First-principles data

| Compound | Case | Method | Remark | Core-electron binding energy shift ΔCEBE of Zn 2p from the Zn mean in the defect-free film [eV] |
|---|---|---|---|---|
| amorphous InGaZnO4 (cooled at 3 K/ps) | Zn atom (with a share of the trapped electrons; neighbours O at 1.97, 2.04 and 2.12 Å; nearest metal Ga at 2.55 Å; 1.8 Å from the defect) at an O vacancy (charge 0; the missing O was bonded to 2 Ga and 2 Zn; nearest metals Ga at 1.5 Å, Zn at 1.8 Å, Zn at 1.9 Å, Ga at 2.4 Å and Zn at 3.5 Å) | HSE06 ΔSCF on r2SCAN geometries | not checked against measurements; a learned potential made the glass | 0.22 |